InGaZnO4 in P2/m, Hg on Ga's site, with its cations ordered, net spin 1 μB at charge 0 and 0 μB at charge -1
functional: HISS + one-dimensional multiphonon theory with HSE06 coupling
remark: such values missed their lab check badly, and real capture can be far faster
direct multiphonon capture cross-section at 300 K (electron capture at charge 0): 6.2e-21 cm²

α-cristobalite SiO2(101) with 4.9 single silanols per nm², band of the bend of OH bonded to Si (mixed with the Si-O stretch of OH bonded to Si; the higher in wavenumber of 2 such; 4 modes per cell) at the reacting site after the step Hf-O-H* + HfCl4 → Hf-O-HfCl3* + HCl (earlier: HfCl4 binds at O-H and loses Cl as HCl, then H2O replaces the grafted group's Cl with OH, releasing HCl (three times)), 1.6 nm² cell
functional: r2SCAN+rVV10
remark: such values missed their lab check in r2SCAN+rVV10; the product may have lower forms
harmonic wavenumber (intensity-weighted mean): 919 cm-1
harmonic wavenumber with D in place of H: 720 cm-1

gas-phase dissociative ionization e⁻ + Ti(NCO)(OMe)3 → Ti(OMe)3 + NCO⁺ + 2 e⁻
functional: PBE0-D3(BJ)//ωB97X-D3(BJ)
remark: not checked against measurements
thermochemical threshold energy at 0 K: 16.05 eV

HfO2 on Si(001) with an interfacial SiO2 layer, interstitial H (charge -1; 7.4 Å into the Si from the Si/SiO2 interface at the channel's lower face; nearest its centre are H at 0.0 Å, Si at 1.7 Å and Si at 2.4 Å) in a stack
functional: PBEsol on HSE06 geometries
remark: atoms' shifts narrowly missed their lab check; one small model of the interface
initial-state Si 2p binding-energy shift caused by the defect (mean over 2 atoms 2.9 Å from the defect's centre): -0.23 eV
initial-state Si 2p binding-energy shift caused by the defect (one atom 4.2 Å from the defect's centre): -0.49 eV
initial-state Si 2p binding-energy shift caused by the defect (one atom 4.3 Å from the defect's centre): -0.22 eV
initial-state Si 2p binding-energy shift caused by the defect (mean over 2 atoms 4.4 Å from the defect's centre, the lower in value of 2 sorts there): -0.21 eV
initial-state Si 2p binding-energy shift caused by the defect (one atom 4.4 Å from the defect's centre, the higher in value of 2 sorts there): -0.17 eV
initial-state Si 2p binding-energy shift caused by the defect (one atom 4.5 Å from the defect's centre): -0.19 eV

gas-phase reaction Zr(NMe2)3(OiPr) → Zr(NMe2)2(OiPr) + NMe2
functional: CCSD(T)//PBE0-D3(BJ)
remark: not checked against measurements
bond dissociation enthalpy at 298 K: 369.5 kJ/mol

atomic H adsorbed on bare tetragonal W2N(001), of the β-Mo2N type, adsorbate surface density 0.68 × 10¹⁸ m⁻²
functional: r2SCAN+rVV10
remark: the surface is metastable, as it has a lower form
deformation energy of the surface: 0.24 eV
interaction energy of the deformed adsorbate and surface: -3.31 eV
nonlocal dispersion term of the adsorption energy: -0.02 eV
zero-point energy change on adsorption: 0.19 eV
highest harmonic wavenumber of the adsorbate: 1862 cm-1

otherwise H-covered Si(001)-2×1, reaction Ge2H6(g) → GeH3* + GeH3* (dissociative adsorption; GeH3 goes to the Ga atom and GeH3 to the Si atom) at the two atoms of one dimer (bare Si and bare Ga), 2.36 nm² cell
functional: r2SCAN+rVV10
Ge-Ga distance at the transition state (a bond that the reaction forms): 3.06 Å
Ge-Si distance at the transition state (a bond that the reaction forms): 2.62 Å
Ge-Ge distance at the transition state (a bond that the reaction breaks): 2.59 Å
lower bound on the transition state's imaginary frequency: 201 cm-1

(012) twin boundary of monoclinic HfO2
functional: r2SCAN
remark: not checked against measurements
work of cleaving the perfect crystal on the boundary's planes: 3.74 J/m²

gas-phase reaction SeH → Se + H
functional: r2SCAN-D4//PBE0-D3(BJ)
bond dissociation enthalpy at 298 K: 317.5 kJ/mol

gas-phase formation of WF5I and HF from WF6 and HI by protonolysis
functional: transition-state theory with Eckart tunneling on ωB97M-V//ωB97X-D3(BJ)
remark: this method missed its lab check on rates; part of the path wasn't followed, so the barrier may be higher
log10 of the reaction probability per collision (100 °C, high-pressure limit): -21.4
log10 of the reaction probability per collision (200 °C, high-pressure limit): -17.6
log10 of the reaction probability per collision (300 °C, high-pressure limit): -15.1
log10 of the reaction probability per collision (400 °C, high-pressure limit): -13.3

gaseous TaCl5(PH3), name: pentachloro(phosphine)tantalum
functional: r2SCAN-D4//ωB97X-D3(BJ)
remark: not checked against measurements
vertical ionization energy: 9.89 eV
vertical electron affinity: 1.89 eV
adiabatic electron affinity: 2.23 eV
anion vertical detachment energy: 2.52 eV

isolated Mn atom on free-standing monolayer h-BN with a four-atom hole (one N and its 3 neighbours) passivated by one H on each of its 6 rim atoms, in its adsorbed configuration
functional: r2SCAN+rVV10
remark: this method missed its lab check
distance from the sheet's mid-plane: 3.20 Å

CH3C(CH2)C(CH2)(CH3)O(a) → CH3C(CH2)(O)C(CH2)CH2(a) + H(a) on the Ru(10-11) facet
functional: RPBE//rev-vdW-DF2
remark: not checked against measurements
reaction energy (each species adsorbed separately): -0.31 eV

gas-phase reaction IO2⁻ → IO + O⁻
functional: ωB97M-V//ωB97X-D3(BJ)
remark: not checked against measurements; unsure, as CCSD(T) disagrees
dissociation energy at 0 K: 3.38 eV

MoSi2 in I4/mmm, C11b structure, under a constant hydrostatic tension of 2 GPa, in tension along [100], other stresses relaxed, stress and strain counted from the hydrostatic state
functional: r2SCAN
remark: past the first instability in r2SCAN
transverse strain (along [010], at 15% tensile strain): -2.9 %
transverse strain (along [010], at 16.6% tensile strain): -3.5 %
transverse strain (along [010], at 17.5% tensile strain): -4.1 %
transverse strain (along [010], at 18.1% tensile strain): -4.5 %
transverse strain (along [010], at 18.8% tensile strain): -5.4 %
transverse strain (along [010], at 20% tensile strain): -7.2 %

S substituting for Co at the Σ11 (113)[1-10] symmetric tilt grain boundary in fluorite CoSi2, GB solute coverage = 2.13 atoms nm⁻²
functional: r2SCAN + Landauer transport
remark: this method missed its lab check on pure metals' clean boundaries; may not be converged
specific resistance added to the clean boundary's: 0.66 fΩ m²
specific resistance: 2.64 fΩ m²
mean electron reflection probability: 67.9 %
Landauer conductance per area: 0.2572 ×10¹⁵ S/m²